PBEsol on HSE06 geometries gives the B–B complex (B_C–B_C) in β-carborundum (3C polytype, charge -1, spin 1/2, about C2v symmetry, nucleus: Si with 3 C at 1.89 to 1.90 Å and 1 B at 1.92 Å, 1.92 Å from the atom with the most spin, mean of 4 alike) (remark: the isotropic part lacks core polarization) an isotropic ²⁹Si hyperfine coupling a of 10.6 MHz and an axial ²⁹Si hyperfine coupling b (A∥ = a + 2b) of 0.22 MHz.
RPBE//r2SCAN+rVV10 gives the removal of one surface atom as CO(g) on diamond(111), with one H on each top C atom, after adsorbing 9.1 O per nm² (periodic surface cell, 0.88 nm² in area) (remark: not checked against measurements; an upper bound) a removal energy (at the easiest site found, with any ligands taken from the surface) of 4.23 eV.
r²SCAN predicts that a Zn atom (bonded to 4 O at 1.93 to 2.01 Å) in amorphous In-Ga-Zn-O (In:Ga:Zn = 1:3:2) (melt-quench model no. 6, without defects) (remark: such values missed their lab check; a learned potential made the glass) has a quadrupole coupling C_Q of ⁶⁷Zn of 13.2 MHz and a field-gradient asymmetry η of 0.74.
rev-vdW-DF2 predicts that Mo((CH3)3CN)2(N(CH3)2)2 adsorbed on Si-terminated tetragonal MoSi2(112) precovered with 19.4 Mo per nm² (slab area 1.65 × 10⁻¹⁴ cm² per cell) (remark: an adsorbed state may be short-lived) has a shortest bond from adsorbate Mo to surface Mo of 2.70 Å, a shortest bond from adsorbate C to surface Mo of 2.51 Å, a shortest bond from adsorbate H to surface Mo of 2.09 Å, a shortest bond from adsorbate N to surface Mo of 2.03 Å, a longest C-C bond length within the adsorbate of 1.55 Å and a longest Mo-N bond length within the adsorbate of 2.35 Å.